| Formula | Symmetry | Case | Functional | Remark | Result |
|---|---|---|---|---|---|
| Zr | P63/mmc | Cd on Zr's site | optB86b-vdW on r2SCAN geometries | not checked against measurements | dissolution energy of Cd, referenced to bulk Cd -0.19 eV |
| the reaction Si2Cl6* → 2 SiCl3* on Co/Si-terminated CoSi(100) precovered with 3.4 PF3 per nm² | - | 1.17 nm² cell | optB88-vdW//rev-vdW-DF2 | the same calculation in rev-vdW-DF2 missed its lab check on clean surfaces' barriers; the barrier may be far too high, as the path may not begin at the reactant's lowest pose; further bonds break past the saddle | activation energy (Ea) relative to the adsorbed reactant state 1.98 eV; apparent activation barrier, referenced to the gas-phase reactant 0.73 eV; ETS(covered) − ETS(clean), both relative to the gas phase 2.20 eV |
| shorted MIM structure of (001)-oriented P4mm BaTiO₃ with (110)-oriented, oxygen-terminated IrO₂ plates | - | 11 cation planes thick, ending in BaO, rutile IrO2 strained to fit the film, single domain, polarity named as it started, planes counted from the interface that the polarization points away from | r2SCAN+rVV10 | not checked against measurements; the film didn't stay uniform, so its phase and any polarization are only the starting ones; an interface reacted | mean Bader charge per cation in cation plane 1 1.58 e; mean Bader charge per cation in cation plane 2 2.23 e; mean Bader charge per cation in cation plane 3 1.56 e; mean Bader charge per cation in cation plane 4 2.29 e; mean Bader charge per cation in cation plane 5 1.56 e; mean Bader charge per cation in cation plane 6 2.29 e |
| baddeleyite-type HfO₂ | - | Sn–W complex (Sn_Hf–W_Hf), charge 0, spin 1, about C1 symmetry, nucleus: Sn with 7 O at 2.03 to 2.35 Å, part of the defect, 3.41 Å from the atom with the most spin | DD-PBE0 on HSE06 geometries | - | N↑ − N↓ in the atom's Voronoi cell 0.014 electrons |